{"compound": "SrLaNaSTe2", "space_group": "Cmcm", "method": "DFT-PBEsol", "formation energy from the elements [eV atom⁻¹]": -1.5}
{"compound": "Sb7O5F11", "space_group": "C2", "method": "DFT-HSE06", "calculated lowest direct bandgap [eV]": 4.837}
{"compound": "K4ThS4", "space_group": "C2/m", "method": "DFT (LDA)", "calculated band gap [eV]": 2.0}
{"compound": "PbHg2MgTe4", "space_group": "R3m", "method": "SOGGA", "mean atomic volume [Å3/atom]": 36}
{"compound": "LiCaCl3", "space_group": "Cmc21", "system": "+1.12% shear strain between [001] and [010]", "method": "DD-PBE0", "calculated band gap [eV]": 8.2}
{"compound": "HoGa2", "space_group": "Fd-3m", "method": "PBEsol+SOC", "magnetic moment [μB/atom]": 1.2}
{"compound": "KNaTa2O6", "space_group": "Amm2", "system": "+3% biaxial strain in the (100) plane, other dimensions held", "method": "HSE06@PBE", "calculated lowest direct bandgap [eV]": 4.610}
{"compound": "LiSc2BiO6", "space_group": "R3", "system": "-0.75% equibiaxial strain in (0001)", "method": "DFT-HSE06", "relative change in the (0001) interplanar spacing [%]": 0.574}
{"compound": "Ga4Al3P6As", "space_group": "R3m", "system": "+0.5% equibiaxial strain in (10-10)", "method": "PET-OMAD-S (machine-learned potential)", "elastic strain energy [meV/atom]": 0.483, "⟨σ_∥⟩ (tension positive) [GPa]": 0.756}
{"compound": "Sc4WMn5", "space_group": "P4/mmm", "method": "DFT-PBEsol", "mean atomic volume [Å3/atom]": 15}
{"compound": "AuInGeSe2S2", "space_group": "C2", "system": "under uniaxial strain of -1.6% in the [100] direction", "method": "GLLB-SC", "calculated band gap [eV]": 1.6}
{"compound": "alpha-O", "system": "-1.5% equibiaxial strain in (100)", "method": "HSE06+D3(BJ)", "directional harmonic mean hole mass ⟨1/m_h*⟩⁻¹ [m0]": 4.619, "maximum site-projected spin moment [μB]": 0.834}